First-principles data

orthorhombic In3SSe2 in Immm / MACE-MPA-0 (machine-learned potential) (remark: without LO-TO splitting) / highest Γ-point phonon frequency 133 cm⁻¹
hexagonal Hf3Sn in P6_3/mmc / PBEsol / unit-cell edge length a 6.190 angstrom / lattice parameter c 5.046 angstrom / ρ 12.98 g/cc / ⟨dNN⟩ 3.085 angstrom
cubic xenon in Fm-3m / LDA / electron band mass 0.33 m0
Ga5P2AsSb2 in I-4m2 / HSEsol / computed minimum direct energy gap 0.961 eV